- a-InGaZnO4 obtained at a quenching rate of 3 K ps⁻¹, Ga atom (bonded to 4 O; to 5 O without the defect; 3.78 Å from the defect) at interstitial H (charge -1; as a hydroxyl; nearest metals Ga at 2.4 Å, Zn at 2.5 Å, Ga at 2.5 Å, Zn at 2.7 Å and Zn at 2.8 Å): LAK on r2SCAN geometries (remark: such values missed their lab check; a learned potential made the glass; it may ionize in a larger cell; metals trap two of the electrons, and in HSE06 such forms are almost never as stable as charge +1; includes a lasting rearrangement of the glass) ⁷¹Ga quadrupolar coupling constant C_Q -13.6 MHz